At the r²SCAN+rVV10 level, hexagonal GeSb2Te4 shows a formation energy from the elements of -0.1 eV per atom. As measured, GeSb2Te4 (R-3m) has a formation enthalpy of -79.14 kJ/mol (layered tetradymite-like, 298 K, silver-saturated, extrapolated from 455-505 K, EMF of galvanic cells).

At the r2SCAN level, Rb3Cr2H9 [R3m] shows a formation energy from the elements of -0.2 eV per atom.

According to r2SCAN, WCl4 [Cmmm] has a formation energy from the elements of -1.0 eV per atom. In the lab, WCl4 (C2/m) shows a formation enthalpy of -443.1 kJ/mol (298 K).

At the r2SCAN level, Ta3W2 [I4/mmm] shows a formation energy from the elements of -0.1 eV per atom.